## In4PSbAs2 [No. 25]
PW91 results
remark: doubtful: it includes the strain energy of another functional's geometry
energy of mixing ΔE_mix (reference states: In4PSb3 and In4PAs3, both in space group Pmm2): 6.212 meV atom⁻¹